DFT results

Formula  System  Functional  Remark  Result
antipolar o-HfO₂ (Pbca) with 3.12% Ca cation substitution compensated by 1.56% vacancies on the O sublattice  clamped to the polar phase's (001) plane at +2% biaxial strain, in its own lowest orientation, one quasi-random Hf31CaO63 cell  r2SCAN+rVV10  -  cell volume normalised by the number of cation sites 33.69 Å³; average biaxial film stress σ_f (compressive negative) 6.5 GPa
indium-doped HfO₂ in the polar Pca2_1 phase, In on 6.25% of cation sites with compensating V_O on 1.56% of O sites  stress-free, one quasi-random Hf30In2O63 cell, uniform polarization reversal with oxygen crossing the cation planes, through Pbcm  r2SCAN  not checked against measurements  ΔE_sw (switching barrier) 190.2 meV per formula unit; total energy change on polarization reversal with the dopant configuration frozen 11.7 meV per formula unit; c-axis spontaneous polarization, half the polarization change on switching 69.3 μC/cm²